We ran PBEsol on the monoclinic Sc2NO(0 0 1) surface [C2/c] (4.4 Å thin film) and found that its theoretical band gap is 0.00 eV.
We ran HSE06 on Mg3PtGa3Ge2 [P-62m] and found that its theoretical band gap is 0.00 eV.
When the hexagonal ZnAuHf4C2(11-20) surface [P-6m2] (6.5 Å thin film) is calculated with HSE06, the theoretical band gap is 0.00 eV.
We ran HSEsol on an atomically thin sheet of monoclinic ZrHfS3Se [C2/m] (number of layers: 5) and found that its theoretical band gap is 1.42 eV.
When the monoclinic MnCaF6(1 0 0) surface [C2/m] (11.7 Å thin film) is calculated with HSEsol, the theoretical band gap is 4.96 eV.
When InAl4As3Sb2 [C2] is calculated with HSE06, the theoretical band gap is 1.82 eV.
We ran HSE03 on the tetragonal Ru3NbTaTi(1 1 0) surface [P4mm] (6.5 Å thin film) and found that its theoretical band gap is 0.00 eV.
We ran r²SCAN on trigonal TiCuNaF6 [P312] and found that its theoretical band gap is 0.79 eV.
When orthorhombic Cu7Si [Immm] is calculated with HSE06, the theoretical band gap is 0.00 eV.
We ran MS2 on trigonal TaBaSbO6 [P312] and found that its theoretical band gap is 3.23 eV.
We ran HISS on geikielite (TiMgO3) and found that its theoretical band gap is 6.18 eV. In the lab, it shows a band gap of 3.7 eV (geikielite).
When the tetragonal ZnIr2Sc3(1 0 1) surface [P4/mmm] (6.1 Å thin film) is calculated with PBEsol, the theoretical band gap is 0.00 eV.
When the orthorhombic Ag5Au6Ge(0 0 1) surface [Immm] (18.3 Å thin film) is calculated with HSE06, the theoretical band gap is 0.00 eV.
When monoclinic Hg2Cd2SeS3 [Cm] is calculated with TM (remark: doubtful: the gap is so narrow that the bands may be crossed or inverted), the theoretical band gap is 0.04 eV.
We ran r2SCAN0 on triclinic Hg2Cu4Si2Te7S [P1] and found that its theoretical band gap is 1.92 eV.
When the rhombohedral Co6V7(10-11) surface [R-3m] (11.9 Å thin film) is calculated with HSE06, the theoretical band gap is 0.00 eV.
We ran SCAN+rVV10 on the tetragonal Zn4Pt5Mg(1 0 1) surface [P4/mmm] (8.5 Å thin film) and found that its theoretical band gap is 0.00 eV.
When LiRuO3 [P21/m] is calculated with PBEsol, the theoretical band gap is 0.00 eV.
When Cu2AlGaBr8 [C2] is calculated with evGW0@r2SCAN, the theoretical band gap is 4.13 eV.
We ran HSE06 on the (010) surface of GaAl2B2N5 [Imm2] (7.1 Å film) and found that its theoretical band gap is 2.79 eV.
When the B2 RuV(1 1 0) surface (12.6 Å thin film) is calculated with HSE12s, the theoretical band gap is 0.00 eV. Experimentally, bulk RuV (CsCl type, Pm-3m) has a band gap of 0 eV (a metal, no gap).
When monoclinic SrBaGeAs2 [P2_1] is calculated with HSE06, the theoretical band gap is 1.00 eV.
When the rhombohedral Sn4Ti6Hf(10-11) surface [R-3m] (14.3 Å thin film) is calculated with r²SCAN, the theoretical band gap is 0.00 eV.
When the tetragonal Zn2Hg2MgTe5(1 0 0) surface [I-4m2] (8.9 Å thin film) is calculated with HSE06, the theoretical band gap is 1.73 eV.